PBEsol run on H-passivated Si(100)-2×1 surface made up of H–Si–Si–H dimers, band of the rock of CH3 bonded to Si (the 3rd highest in wavenumber of 3 such; one mode per cell) at the reacting site after the step Si-H* + SiMe3(NMe2) → Si-SiMe3* + HNMe2, 1.2 nm² per periodic cell (remark: not checked against measurements; the product may have lower forms) finished: infrared band strength per cell for out-of-plane polarisation = 0.0 km/mol
LAK ΔSCF on r2SCAN geometries run on a-InZnO (In:Zn = 1:5), Zn atom (with a share of the trapped electrons; neighbours O at 1.85 and 2.10 Å; nearest metal Zn at 2.42 Å; 3.02 Å from the defect) at interstitial H (charge -1; as a hydroxyl; nearest metals Zn at 2.4 Å, Zn at 2.4 Å, In at 2.6 Å, Zn at 2.7 Å and In at 2.9 Å) (remark: not checked against measurements; a learned potential made the glass; it may ionize in a larger cell; metals trap two of the electrons, and in HSE06 such forms are almost never as stable as charge +1; without the cell's charged background, about 0.2 eV higher per unit of positive charge) finished: Zn 2p binding energy relative to the average for zinc in the defect-free film = 0.09 eV
r2SCAN+rVV10 run on GaN(0001) with three Cl for every four top Ga atoms, top Ga atom (originally bonded to 3 N and 2 Cl) carrying 2 NH2 (the surface has 2 Cl fewer), 1.05 nm² slab cell (remark: a state may be metastable; the polar slab has an unscreened field) finished: Bader partial charge on the gallium atom = 1.73 e, total ligand charge by Bader partitioning = -1.00 e, displacement of the Ga atom toward the vacuum = 0.19 Å, shortest bond distance from the Ga atom to the surface = 1.98 Å, residual coordination number of the Ga atom to the surface = 3
r2SCAN run on Ga vacancy near the Al2O3/In0.5Ga0.5As(001) (As-terminated) interface, 5.4 Å deep in In0.5Ga0.5As, measured from interface 1 (upper As-terminated (001) face of In0.5Ga0.5As against Al2O3), 4 As neighbours (remark: one site in one model; not converged with the cell's size; the same calculation in HSE06 missed its lab check) finished: effective electron correlation energy, U_eff, of the defect in charge state -2 = 0.08 eV
HSE06 run on monoclinic HfO2, Sc_Hf-V_O complex, lowest formation energy configuration for each q (remark: not checked against measurements) finished: algebraically smallest eigenvalue of Pij, the elastic dipole tensor, in the +1 charge state with EF at the valence-band edge (positive if the crystal expands) = -5.1 eV, intermediate principal component of the defect elastic dipole in charge state +1, Fermi energy at the valence-band maximum, positive for a defect that expands the host = -0.2 eV, elastic dipole tensor, max. principal value (q = +1, EF at VBM, > 0 for expansion) = 2.3 eV
r2SCAN on HSE06 geometries run on HfZrO4 in Pc, #7, Si_Hf-Si_Hf complex, polar orthorhombic phase, Hf and Zr in alternate (001) planes, charge -1, spin 1/2, about C1 symmetry, nucleus: Si with 4 O at 1.66 to 1.70 Å, part of the defect, 3.55 Å from the atom with the most spin (remark: this charge is never the stable one; the isotropic part lacks core polarization) finished: isotropic ²⁹Si hyperfine parameter A_iso = 0.50 MHz, b(²⁹Si) (A∥ = a + 2b) = -0.27 MHz
PBEsol ΔSCF on r2SCAN+rVV10 geometries run on dried amorphous SiO2 surface with strained, exposed Si and a free OH density of 1.4 nm⁻², C atom (bonded to 3 H and O; C-O 1.44 Å; one of 2 alike) of intact adsorbed SiPh(OMe)3, surface coverage 0.69 nm⁻² (remark: its lab check passed, but had no case like this; one small patch, and a learned potential made the glass; the surface is metastable, as it has a lower form; at best metastable, as a reacted form is lower) finished: C 1s BE (vs. E_vac of the adsorbate-free surface, one-point calibration to experiment) = 292.18 eV
r2SCAN ΔSCF on r2SCAN+rVV10 geometries run on α-Al2O3 (0001) (hydroxylated, bridging OH: 15.3 nm⁻²), N atom (in a molecule with no bond to the surface; bonded to 2 C and Si; accepting an H bond from O) of intact adsorbed SiMe3(NEt2), surface coverage 0.73 nm⁻² (remark: not checked against measurements) finished: core-level N 1s binding-energy shift (relative to N bonded to 2 C and Si in gaseous SiMe3(NEt2)) = -0.56 eV, initial-state part of the N 1s shift (relative to N bonded to 2 C and Si in gaseous SiMe3(NEt2)) = 0.30 eV, final-state (screening) part of the N 1s shift (relative to N bonded to 2 C and Si in gaseous SiMe3(NEt2)) = -0.86 eV